DFT results

Formula  System  Functional  Remark  Result
In-Ga-Zn oxide (amorphous, 10:1:1 metal atomic ratio)  In atom (bonded to 5 O at 2.02 to 2.24 Å), pristine, quenched model 7  LAK on r²SCAN geometries  such values missed their lab check, which had only other elements; a learned potential made the glass  ¹¹⁵In quadrupolar coupling constant C_Q -221 MHz
In-Zn-O in the amorphous phase (In:Zn at. ratio 2:1)  In atom (bonded to 6 O; 3.71 Å from the defect) at interstitial H (charge -1; as H on metal; nearest metals In at 1.8 Å, In at 2.1 Å, In at 2.4 Å, Zn at 3.0 Å and Zn at 3.1 Å)  LAK on r²SCAN geometries  such values missed their lab check, which had only other elements; a learned potential made the glass; usually not the lowest form at this charge  ¹¹⁵In quadrupolar coupling constant C_Q 273 MHz
In-Ga-Zn oxide (amorphous, 3:1:1 metal atomic ratio)  In atom (bonded to 5 O; 2.65 Å from the defect) at an O vacancy (charge 0; the missing O was bonded to 3 In and 1 Zn; nearest metals In at 2.0 Å, In at 2.1 Å, Zn at 2.5 Å, In at 2.7 Å and Zn at 2.9 Å)  HSE06 on r²SCAN geometries  such values missed their lab check, which had only other elements; a learned potential made the glass; it may ionize in a larger cell  ¹¹⁵In quadrupolar coupling constant C_Q -304 MHz
amorphous In-Ga-Zn oxide (In:Ga:Zn = 2:1:3)  In atom (bonded to 6 O; 2.67 Å from the defect) at interstitial H (charge +1; as a hydroxyl; nearest metals Zn at 2.4 Å, Ga at 2.4 Å, In at 2.4 Å, Zn at 2.6 Å and In at 2.7 Å)  LAK on r²SCAN geometries  such values missed their lab check, which had only other elements; a learned potential made the glass; includes a lasting rearrangement of the glass  ¹¹⁵In quadrupolar coupling constant C_Q 220 MHz
In-Ga-Zn oxide (amorphous, 1:1:4 metal atomic ratio)  In atom (with a share of the trapped electrons; neighbours O at 2.10, 2.17, 2.25 and 2.38 Å; nearest metal In at 2.81 Å; 2.42 Å from the defect) at an O vacancy holding one H (charge -1; as H on metal; the missing O was bonded to 1 In, 1 Ga and 2 Zn; nearest metals Ga at 1.9 Å, Zn at 2.1 Å, In at 2.4 Å, Zn at 2.6 Å and In at 3.3 Å)  HSE06 on r²SCAN geometries  such values missed their lab check, which had only other elements; a learned potential made the glass; it may ionize in a larger cell; metals trap two of the electrons, and in HSE06 such forms are almost never as stable as charge +1; the sign means little, as η is near 1  ¹¹⁵In quadrupolar coupling constant C_Q 335 MHz; EFG asymmetry parameter η 0.99
amorphous In-Ga-Zn oxide (In:Ga:Zn = 1:4:1)  In atom (bonded to 5 O; 2.76 Å from the defect) at interstitial H (charge -1; as a hydroxyl; nearest metals In at 2.4 Å, Ga at 2.5 Å, Ga at 2.7 Å, In at 2.8 Å and In at 2.8 Å)  DFT-r2SCAN  such values missed their lab check, which had only other elements; a learned potential made the glass; metals trap two of the electrons, and in HSE06 such forms are almost never as stable as charge +1; includes a lasting rearrangement of the glass  ¹¹⁵In quadrupolar coupling constant C_Q -182 MHz; EFG asymmetry parameter η 0.77
In-Ga-O in the amorphous phase (In:Ga at. ratio 1:1)  In atom (with a share of the trapped electrons; neighbours O at 2.08, 2.10, 2.15 and 2.20 Å; nearest metal In at 2.77 Å; 2.77 Å from the defect) at interstitial H (charge -1; as a hydroxyl; nearest metals Ga at 2.5 Å, In at 2.5 Å, In at 2.7 Å, In at 2.7 Å and In at 2.8 Å)  HSE06 on r²SCAN geometries  such values missed their lab check, which had only other elements; a learned potential made the glass; it may ionize in a larger cell; metals trap two of the electrons, and in HSE06 such forms are almost never as stable as charge +1; includes a lasting rearrangement of the glass  ¹¹⁵In quadrupolar coupling constant C_Q -277 MHz; EFG asymmetry parameter η 0.83
In-Ga-Zn oxide (amorphous, 4:1:1 metal atomic ratio)  In atom (bonded to 6 O at 2.07 to 2.48 Å), pristine, quenched model 5  LAK on r²SCAN geometries  such values missed their lab check, which had only other elements; a learned potential made the glass  ¹¹⁵In quadrupolar coupling constant C_Q -158 MHz
amorphous In-Zn oxide (In:Zn = 5:1)  In atom (bonded to 5 O; to 6 O without the defect; 2.80 Å from the defect) at an O vacancy (charge 0; the missing O was bonded to 3 In; nearest metals In at 1.5 Å, In at 1.9 Å, In at 2.7 Å, In at 2.8 Å and Zn at 2.9 Å)  LAK on r²SCAN geometries  such values missed their lab check, which had only other elements; a learned potential made the glass  ¹¹⁵In quadrupolar coupling constant C_Q -219 MHz
amorphous In-Zn oxide (In:Zn = 1:1)  In atom (bonded to 6 O; to 7 O without the defect; 2.45 Å from the defect) at an O vacancy (charge +2; the missing O was bonded to 2 In and 2 Zn; nearest metals Zn at 2.4 Å, In at 2.5 Å, Zn at 2.7 Å, In at 2.8 Å and Zn at 2.9 Å)  HSE06 on r²SCAN geometries  such values missed their lab check, which had only other elements; a learned potential made the glass  ¹¹⁵In quadrupolar coupling constant C_Q -177 MHz
In-Ga-Zn oxide (amorphous, 3:2:1 metal atomic ratio)  In atom (bonded to 5 O at 2.08 to 2.20 Å), pristine, quenched model 4  LAK on r²SCAN geometries  such values missed their lab check, which had only other elements; a learned potential made the glass  ¹¹⁵In quadrupolar coupling constant C_Q 153 MHz
InGaZnO4 (amorphous)  In atom (bonded to 5 O; 3.69 Å from the defect) at an O vacancy with one H 4.0 Å away (charge -1; as H on metal; the missing O was bonded to 1 In, 1 Ga and 1 Zn; the metals nearest to the vacant site are Ga at 1.4 Å, In at 1.7 Å, Zn at 2.2 Å, Zn at 3.3 Å and In at 3.5 Å)  DFT-r2SCAN  such values missed their lab check, which had only other elements; a learned potential made the glass; metals trap two of the electrons, and in HSE06 such forms are almost never as stable as charge +1  ¹¹⁵In quadrupolar coupling constant C_Q 271 MHz; EFG asymmetry parameter η 0.34
In-Ga-O in the amorphous phase (In:Ga at. ratio 2:1)  In atom (bonded to 6 O; to 5 O without the defect; 2.53 Å from the defect) at interstitial H (charge +1; as a hydroxyl; nearest metals In at 2.5 Å, In at 2.5 Å, In at 2.8 Å, In at 3.0 Å and In at 3.1 Å)  HSE06 on r²SCAN geometries  such values missed their lab check, which had only other elements; a learned potential made the glass  ¹¹⁵In quadrupolar coupling constant C_Q 297 MHz
In-Zn-O in the amorphous phase (In:Zn at. ratio 1:5)  In atom (bonded to 6 O; 3.75 Å from the defect) at an O vacancy holding one H (charge -1; as H on metal; the missing O was bonded to 1 In and 3 Zn; nearest metals Zn at 1.7 Å, Zn at 1.9 Å, In at 2.1 Å, Zn at 2.6 Å and Zn at 2.9 Å)  HSE06 on r²SCAN geometries  such values missed their lab check, which had only other elements; a learned potential made the glass; it may ionize in a larger cell; metals trap two of the electrons, and in HSE06 such forms are almost never as stable as charge +1  ¹¹⁵In quadrupolar coupling constant C_Q -189 MHz
In-Zn-O in the amorphous phase (In:Zn at. ratio 1:2)  In atom (bonded to 6 O; 2.58 Å from the defect) at interstitial H (charge +1; as a hydroxyl; nearest metals Zn at 2.5 Å, In at 2.6 Å, Zn at 2.6 Å, Zn at 2.6 Å and In at 3.0 Å)  LAK on r²SCAN geometries  such values missed their lab check, which had only other elements; a learned potential made the glass; includes a lasting rearrangement of the glass  ¹¹⁵In quadrupolar coupling constant C_Q -256 MHz
In-Ga-O in the amorphous phase (In:Ga at. ratio 3:1)  In atom (bonded to 6 O; to 5 O without the defect; 3.79 Å from the defect) at an O vacancy holding two H (charge +2; as one H on metal and a hydroxyl; the missing O was bonded to 4 In; nearest metals In at 2.2 Å, In at 2.2 Å, In at 2.2 Å, In at 2.7 Å and In at 3.8 Å)  LAK on r²SCAN geometries  such values missed their lab check, which had only other elements; a learned potential made the glass  ¹¹⁵In quadrupolar coupling constant C_Q -242 MHz
In-Ga-O in the amorphous phase (In:Ga at. ratio 1:5)  In atom (bonded to 5 O; 2.91 Å from the defect) at an O vacancy (charge +2; the missing O was bonded to 3 Ga; nearest metals Ga at 1.6 Å, Ga at 2.0 Å, Ga at 2.1 Å, In at 2.9 Å and Ga at 3.6 Å)  LAK on r²SCAN geometries  such values missed their lab check, which had only other elements; a learned potential made the glass  ¹¹⁵In quadrupolar coupling constant C_Q 249 MHz
amorphous In-Ga oxide (In:Ga = 1:2)  In atom (bonded to 4 O; to 5 O without the defect; 3.68 Å from the defect) at an O vacancy (charge 0; the missing O was bonded to 3 Ga; nearest metals Ga at 1.4 Å, Ga at 1.6 Å, Ga at 2.3 Å, In at 3.2 Å and In at 3.7 Å)  DFT-r2SCAN  such values missed their lab check, which had only other elements; a learned potential made the glass; includes a lasting rearrangement of the glass  ¹¹⁵In quadrupolar coupling constant C_Q -350 MHz; EFG asymmetry parameter η 0.70
In-Ga-Zn oxide (amorphous, 5:1:6 metal atomic ratio)  In atom (bonded to 5 O at 2.10 to 2.22 Å), pristine, quenched model 7  LAK on r²SCAN geometries  such values missed their lab check, which had only other elements; a learned potential made the glass  ¹¹⁵In quadrupolar coupling constant C_Q 157 MHz
amorphous In-Ga-Zn oxide (In:Ga:Zn = 2:3:1)  In atom (bonded to 4 O; to 5 O without the defect; 3.75 Å from the defect) at an O vacancy (charge +2; the missing O was bonded to 1 In and 2 Ga; nearest metals In at 1.9 Å, Ga at 2.5 Å, Ga at 2.6 Å, Ga at 3.0 Å and Ga at 3.3 Å)  DFT-r2SCAN  such values missed their lab check, which had only other elements; a learned potential made the glass  ¹¹⁵In quadrupolar coupling constant C_Q -253 MHz; EFG asymmetry parameter η 0.15
In-Ga-Zn oxide (amorphous, 5:1:3 metal atomic ratio)  In atom (bonded to 4 O; 3.31 Å from the defect) at interstitial H (charge -1; as a hydroxyl; nearest metals Zn at 2.5 Å, Zn at 2.8 Å, In at 2.8 Å, In at 2.8 Å and Zn at 2.8 Å)  DFT-r2SCAN  such values missed their lab check, which had only other elements; a learned potential made the glass; it may ionize in a larger cell; metals trap two of the electrons, and in HSE06 such forms are almost never as stable as charge +1; includes a lasting rearrangement of the glass  ¹¹⁵In quadrupolar coupling constant C_Q 203 MHz; EFG asymmetry parameter η 0.80
In-Ga-Zn oxide (amorphous, 1:3:2 metal atomic ratio)  In atom (bonded to 6 O; 3.61 Å from the defect) at interstitial H (charge -1; as a hydroxyl; nearest metals Zn at 2.3 Å, Zn at 2.4 Å, Ga at 2.6 Å, In at 2.6 Å and In at 3.0 Å)  DFT-r2SCAN  such values missed their lab check, which had only other elements; a learned potential made the glass; metals trap two of the electrons, and in HSE06 such forms are almost never as stable as charge +1  ¹¹⁵In quadrupolar coupling constant C_Q 113 MHz; EFG asymmetry parameter η 0.70